Q: What does r2SCAN meta-GGA give for interstitial C at the Σ7 (321)[-111] symmetric tilt grain boundary in CsCl-type RuAl (1.0 solute atoms per nm²) (remark: not checked against measurements)?
A: The most-stable-site segregation energy, bulk RuAl same-site reference, negative when bound is -1.19 eV.